DFT results

## Zn3BeS4 [R3m]
r²SCAN results
density: 3.78 g/cm³
energy above competing phases: 36 meV/atom
cohesive energy: 3.50 eV/atom

## MnRuAs [P-62m], (20-21) surface
r²SCAN results
surface energy: 1.45 J/m²

## BaCa₂MgSi₂O₈ [P3̄, No. 147]
r²SCAN results
density: 4.08 g/cm³
energy above competing phases: -8 meV/atom
cohesive energy: 6.12 eV/atom

## Y₅GaSe₅ (yttrium gallium selenide) [C2/m, No. 12]
r²SCANh results
computed band gap: 0.00 eV